Q: What does r2SCAN meta-GGA give for an O atom (bonded to 1 In, 1 Ga and 1 Zn; 3.42 Å from the defect) at interstitial H (charge -1; as H on metal; nearest metals In at 1.8 Å, Zn at 2.2 Å, In at 2.8 Å, In at 3.2 Å and In at 3.2 Å) in amorphous In-Ga-Zn-O (In:Ga:Zn = 10:1:1) (remark: such values missed their lab check; a learned potential made the glass; usually not the lowest form at this charge; includes a lasting rearrangement of the glass)?
A: The ¹⁷O quadrupole coupling constant (C_Q) is 4.81 MHz and the EFG tensor asymmetry is 0.74.

Q: What does rev-vdW-DF2 on r²SCAN+rVV10 geometries give for the reaction Si-CH3 + HBr → Si-Br + CH4 of one molecule with one Si-CH3 bond in organosilicate glass (SiCOH) with CH3/Si = 1/3 (Si30C10O55H30 model) (arithmetic mean across 3 typical bonds) (remark: the same calculation in r2SCAN+rVV10 missed its lab check on reaction energies; the glass is a bond-switching model)?
A: The E(reacted glass) + E(gas-phase by-product) − E(pristine glass) − E(gas-phase reactant) is -0.86 eV.

Q: What does LAK on r²SCAN geometries give for an In atom (bonded to 6 O at 2.08 to 2.48 Å) in am-In2O3 (no defects, quench #5) (remark: such values missed their lab check, which had only other elements; a learned potential made the glass)?
A: The ¹¹⁵In quadrupolar coupling constant C_Q is 216 MHz.

Q: What does HSE06 hybrid DFT give for interstitial H near the interface of Al2O3 on Al0.25Ga0.75N(0001) (5.1 Å into the amorphous Al2O3 from interface 1, the Ga face, (0001), of Al0.25Ga0.75N against Al2O3, bonded to 1 O at charge +1, bonded to 2 Al at charge -1) (remark: one site in one model; the H stays a proton, with its electrons on the stack's own atoms; its depth differs with its charge; this method missed its lab check)?
A: The U_eff = E(q+1) + E(q−1) − 2E(q) at q = 0 is -3.45 eV.

Q: What does harmonic transition-state theory on rev-vdW-DF2 give for the conversion of adsorbed CH3CH2I to adsorbed C2H5 plus adsorbed iodine on Ru(0001) covered beforehand by 1.3 COD per nm² (1.59 nm² cell, cod: 1,5-cyclooctadiene) (remark: this method missed its lab check on clean surfaces' barriers; further bonds break past the saddle)?
A: The log10 of the forward rate coefficient in s⁻¹ at 200 °C is 12.7, the log10 of the forward rate coefficient in s⁻¹ at 300 °C is 12.7, the log10 of the forward rate coefficient in s⁻¹ at 400 °C is 12.7 and the log10 of the reverse rate constant in s⁻¹ at 300 °C, per site at unit coverages is -0.9.

Q: What does r2SCAN meta-GGA give for an unsaturated Ge bond with Ge_2Si back-bonds near the SiO2/Si0.25Ge0.75(001) interface, Si0.25Ge0.75 being strain-free (0.5 Å into the Si0.25Ge0.75 from interface 2, total charge 0, reaction: Ge• + HCl → Ge-Cl + H) (remark: one path at one site in one model; a route with other bond changes is lower; not checked against measurements)?
A: The apparent reaction barrier measured from the isolated neutral dangling bond and gaseous HCl is 1.13 eV.

Task: estimate the transition-state theory on r²SCAN+rVV10 result for a single Pt atom adsorbed on the Ta(110) surface at a biaxial tensile strain of 3% (remark: not checked against measurements; the program warned about an electronic state).
Answer: rate constant k_hop(25 °C) per path, easiest direction 1.4 s⁻¹, rate constant k_hop(100 °C) per path, easiest direction 340 s⁻¹, rate constant k_hop(250 °C) per path, easiest direction 180000 s⁻¹ and rate constant k_hop(400 °C) per path, easiest direction 5.6e+06 s⁻¹

Q: What does r²SCAN+rVV10 give for the etch step (*N)2(*NH)SiCl + HF(g) + HF(g) → (*N)(*NH)SiClF + *NH + HF(g) (HF breaking the Si-N back bond (to *N), with a second HF as the proton's relay) on β-Si3N4(0001) with 6.0 Cl and 6.0 NH per nm² (1.50 nm² cell) (remark: not checked against measurements; a better way to the gas may need less)?
A: The desorption energy E_des of the volatile product is 0.24 eV.

Task: estimate the r²SCAN+rVV10//rev-vdW-DF2 result for the reaction Al(CH3)2(Cp)* → Al(CH3)(Cp)* + CH3* on Al/Cu-terminated η2-CuAl(001) (axes b < c < a) (remark: this method puts whole depositions too far uphill).
Answer: reaction energy E_rxn, non-interacting separate adsorbates 0.17 eV

Task: estimate the PBEsol on r²SCAN geometries result for Sb on Pd's site in Pd2Si [P-62m] (the lowest of the inequivalent sites, rich limits set by the pure elements or spontaneous vacancies, ignoring other compounds) (remark: not checked against measurements).
Answer: defect formation energy of dissolved Sb, Pd-rich chemical potentials, bulk Sb reference 2.02 eV and defect formation energy of dissolved Sb, Si-rich chemical potentials, bulk Sb reference 0.88 eV

Task: estimate the r²SCAN + T-matrix result for C replacing Al in zinc blende AlP (in the q = +1 charge state) (remark: not checked against measurements; the defect's scattering is probably a little low; a charged defect's resonance can depend on the cell's size).
Answer: frequency of the lowest phonon-scattering resonance, sharp or broad, determined from scattering phase shifts 6.6 THz

Task: estimate the LAK on r²SCAN geometries result for an O atom (bonded to 1 In and 3 Ga at 1.85 to 2.50 Å) in amorphous In-Ga oxide (In:Ga = 1:2) (defect-free, quenched sample 3) (remark: such values missed their lab check; a learned potential made the glass; the sign means little, as η is near 1).
Answer: ¹⁷O quadrupole coupling constant (C_Q) -2.54 MHz

Task: estimate the r2SCAN meta-GGA result for an O atom (bonded to 1 In and 2 Zn; 2.69 Å from the defect) at interstitial H (charge -1; as H on metal; nearest metals Zn at 1.7 Å, In at 2.2 Å, In at 2.4 Å, Zn at 3.1 Å and In at 3.1 Å) in amorphous In-Zn-O with In:Zn = 5:1 (remark: not checked against measurements; a learned potential made the glass; usually not the lowest form at this charge; includes a lasting rearrangement of the glass; without the cell's charged background, about 0.2 eV higher per unit of positive charge; with the core hole its sign may differ).
Answer: initial-state O 1s binding energy relative to the average for oxygen in the defect-free film -0.51 eV and initial-state O 1s core-level shift (CLS) from the same atom's binding energy in the pristine structure -0.09 eV

Q: What does r²SCAN+rVV10 give for a neutral Bi atom on P's site in clean (110) surface of InP (lateral cell area of 1.47 nm²)?
A: The avg. Bi-host bond length (top atomic layer) is 2.87 Å, the mean distance from Bi in the second atomic layer to its bonded host neighbours is 2.82 Å, the bond length averaged over all bonds from a third-atomic-layer Bi atom to the host lattice is 2.82 Å, the mean Bi–host nearest-neighbor distance in the fourth atomic layer is 2.79 Å and the mean bond length ⟨d(Bi–host)⟩ for Bi at a site in the 6th atomic layer is 2.79 Å.

Q: What does PBE0-D3(BJ)//ωB97X-D3(BJ) give for the gas-phase dissociative electron attachment e⁻ + TeCl(NiPr2) → TeCl + NiPr2⁻ (remark: not checked against measurements)?
A: The 0 K thermochemical threshold energy is 1.32 eV.

Task: estimate the r²SCAN on HSE06 geometries result for N on O's site next to P on Si's site in HfSiO4 [I41/amd] (charge +1, spin 1/2, about Cs symmetry, nucleus: Hf with 7 O at 2.07 to 2.29 Å and 1 N at 2.24 Å, 2.24 Å from the atom with the most spin) (remark: the isotropic part lacks core polarization).
Answer: ¹⁷⁷Hf isotropic hyperfine parameter a_iso -20.6 MHz and axial part (A∥ − A_iso)/2 of the ¹⁷⁷Hf hyperfine tensor -1.23 MHz

Q: What does HSE06 hybrid DFT give for N replacing O neighboring Y replacing Hf in HfO2 [Pca2_1] (ground-state configuration in each charge state) (remark: the supercell may bias an open shell's anisotropy; not checked against measurements)?
A: The defect level E(+2/+1) − E_v, hydrostatic strain with ΔV/V₀ = -1.5% is 1.787 eV, the defect level E(+2/+1) − E_v, hydrostatic strain with ΔV/V₀ = +1.5% is 1.802 eV, the thermodynamic transition level ε(+2/+1) relative to the valence band maximum under -2% biaxial strain in the (001) plane is 1.688 eV, the thermodynamic transition level ε(+2/+1) relative to the valence band maximum under +2% biaxial strain in the (001) plane is 1.927 eV, the ε(+2/+1) − E_VBM under [100] uniaxial stress at -1% strain is 1.757 eV and the ε(+2/+1) − E_VBM under [100] uniaxial stress at +1% strain is 1.827 eV.

Q: What does rev-vdW-DF2 give for the reaction CH3OH* + O* → CH3O* + OH* on Mo(110) precovered with 10.7 O per nm² (lateral cell area: 1.12 nm²) (remark: the layer has a lower arrangement that the search missed; the layer rearranges into a higher form than its reference, and a lower one may exist)?
A: The transition-state O–H bond length for the bond being broken is 1.29 Å, the length of the forming H-O bond in the transition state is 1.17 Å, the ν_imag of the transition state (magnitude, slab frozen) is 964 1/cm, the total net Bader charge of the adsorbed species in the TS geometry is -1.03 e and the ΔZPE‡ (forward) is -0.12 eV.

Task: estimate the r2SCAN meta-GGA result for Ge_C at a Lomer edge dislocation in C [Fd-3m] (Burgers vector 1/2⟨110⟩, line along ⟨110⟩, glide plane (001), core structure: 5/7 ring, one defect per 10.1 Å of line) (remark: this method missed its lab check in Si; the crystal between the cell's cores is strongly sheared).
Answer: E_b to the dislocation (q = 0, E_b > 0 attractive) 5.52 eV

Task: estimate the DFT (PBEsol) result for the band of the umbrella of CH3 bonded to Si (the higher in wavenumber of 2 such; 2 modes per cell) at the reacting site after the step O-H* + HfCl4 → O-HfCl3* + HCl on α-cristobalite SiO2(101) with OSi(CH3)3 and OH surface densities of 2.4 and 2.4 nm⁻², respectively (A_cell = 1.6 nm²) (remark: not checked against measurements; one of several forms of this termination; the product may have lower forms; rough, from few k-points).
Answer: integrated IR absorption intensity per cell, summed over both in-plane polarisations 56 km/mol

Q: What does PBE0-D3(BJ)/SMD//B3LYP-D4 give for the aqueous cleavage of the Si-P bond of Si(OH)3-PH2 (a cluster model of phosphorus-doped silicon) by water (3 further explicit waters, in pure water, associative path) (remark: this method missed its lab check)?
A: The maximum Gibbs energy rise from the reactants or any minimum to a later transition state at 25 °C is 83.0 kJ mol⁻¹ and the log10 of the Eyring rate constant per bond (s⁻¹) in pure water at 25 °C is -1.7.

Task: estimate the r²SCAN+rVV10 on r²SCAN geometries result for the recoil ejection of O from the surface of rearranged form of fluorinated wurtzite ZnO(10-10), with F (O recoil at polar 50° from the outward normal, random open azimuth, O 1.73 Å below the topmost atom with 3 bonds to surface Zn atoms, 1.34 nm² slab cell, 0 K) (remark: not checked against measurements).
Answer: unrelaxed removal energy of neutral O (all atoms fixed) 6.77 eV

Task: estimate the r²SCAN+rVV10 result for a shorted capacitor of tetragonal (P4mm) BaTiO3 (001) between Pt(001) electrodes (17 cation planes thick, ending in TiO2, fcc Pt strained to fit the film, abrupt single-domain model, with Al in place of all the outermost cations at its top interface, polarized toward the top interface, reached by spontaneous reversal from the opposite polarity, at the interface that the polarization points toward) (remark: not checked against measurements).
Answer: O(film)–Pt(electrode) contacts per unit interface area 12.7 per nm², minimum distance between O in the film and Pt in the electrode 2.11 Å, average contact length d_avg from oxygen in the film to platinum in the electrode 2.11 Å, Al(film)–Pt(electrode) contacts per unit interface area 25.4 per nm², minimum distance between Al in the film and Pt in the electrode 2.94 Å and average contact length d_avg from aluminum in the film to platinum in the electrode 2.94 Å

Task: estimate the RPBE//rev-vdW-DF2 result for the reaction H2* → 2 H* on Al-terminated Al3Ta(110) precovered with 21.5 H per nm² (lateral cell area: 1.4 nm²) (remark: the layer rearranges into a higher form than its reference, and a lower one may exist; the barrier may be too high, as the path starts above the reactants' lowest state; the layer is metastable; the products may have a lower form, or attract).
Answer: reverse activation barrier from the separately adsorbed products 0.70 eV